{"compound": "MgAl2O4", "space_group": "Fd-3m", "system": "temperature: 300", "method": "Boltzmann equation in PET-MAD, on a structure that the potential relaxed and DFT didn't", "wave-like tunneling fraction of κL at room temperature from the Boltzmann transport equation with a machine learning potential [%]": 3.31, "fraction of the scattering of heat-carrying phonons arising from four-phonon (4ph) processes at room temperature in a Boltzmann transport calculation with a machine learning interatomic potential (MLIP) [%]": 2.2, "phonon mean free path at 50% cumulative lattice thermal conductivity at room temperature (BTE, machine-learning potential) [nm]": 70.5, "MLIP lattice thermal conductivity in the a direction at room temperature from the phonon BTE [W/(m·K)]": 33.24, "lattice contribution to the thermal conductivity along b at room temperature (Boltzmann transport, ML interatomic potential) [W/(m·K)]": 33.24, "lattice thermal conductivity along [001] at room temperature obtained by solving the BTE with MLIP force constants [W/(m·K)]": 33.24, "observed": "thermal conductivity 15.1 W/(m K) (spinel, ceramic)"}
{"compound": "rhombohedral CaCoAl4As2", "space_group": "#166", "system": "spin-orbit: if heavy", "method": "r2SCAN", "lowest principal value of ρe-ph at room temperature from r2SCAN with any correction for spin-orbit interaction [μΩ-cm]": 17.47, "resistivity anisotropy ρ_max/ρ_min (r2SCAN, with any spin-orbit correction)": 45.86, "Ziman resistivity ρe-ph at T = 77 K (r²SCAN plus SOC correction, if any) [μΩ-cm]": 2.03, "r2SCAN phonon-limited temperature coefficient of resistivity α at room temperature with any correction for spin-orbit coupling [% per K]": 0.422, "Drude momentum relaxation time of electrons at room temperature in r2SCAN, with any spin-orbit coupling correction included [fs]": 25.1, "Drude plasma energy at the r2SCAN level, with any correction for the spin-orbit interaction [eV]": 2.74}
{"compound": "TiNbC2", "space_group": "P4/mmm", "method": "isotropic Eliashberg theory in r2SCAN", "Tc (iso. Eliashberg, r2SCAN) [K]": 4.8}
{"compound": "orthorhombic ZnGa2GeN4(110) surface", "space_group": "#31", "method": "r2SCAN", "surface formation energy [J m-2]": 1.68}
{"compound": "tetragonal BaAu2S2", "space_group": "#141", "system": "temperature: 300", "method": "derived from AMSET without the carriers' screening of phonons (r2SCAN's bands fitted to HSE06's, with spin-orbit coupling), and from the phonons' Boltzmann equation (r2SCAN+rVV10)", "maximum p-type thermoelectric figure of merit at 600 K (κL scaled from 300 K)": 0.4}
{"compound": "Lu6Th2V5Re3B32", "space_group": "Pm", "method": "r2SCAN", "modulus of elasticity in shear [GPa]": 207, "modulus of elasticity [GPa]": 475}
{"compound": "monoclinic Zn2Sn2Sb3As", "space_group": "#5", "method": "r2SCAN", "λ (r2SCAN, 0.05 holes/atom)": 0.21, "logarithmic average frequency of the Eliashberg function α²F(ω) from r2SCAN with 0.05 doped holes per atom [meV]": 11.0, "anisotropic Tc at a doping of 0.05 holes per atom (r2SCAN) [K]": 0.0, "r2SCAN-calculated critical temperature for superconductivity at a hole doping level of 0.05 per atom [K]": 0.0}
{"compound": "Cs2LuGaO4", "space_group": "Cc", "method": "r2SCAN", "mass per unit volume [g/cm^3]": 5.25, "energy above the convex hull of competing phases [meV atom⁻¹]": 26, "cohesion energy [eV/atom]": 4.91}